Crystal  Symmetry  System  Method  Volume [Å³ per atom]
ZrMnCo3Cu  R3m  -  PBEsol  12.4
Ga<sub>3</sub>AlP<sub>2</sub>Sb<sub>2</sub>  Cmm2  +1.5% uniaxial strain parallel to [001]  HSE06  24.6
Ir<sub>2</sub>CoNi  C2/m  -  r2SCAN  12.8
Sc<sub>4</sub>Co  P-1  -  vdW-DF3-opt1  19.9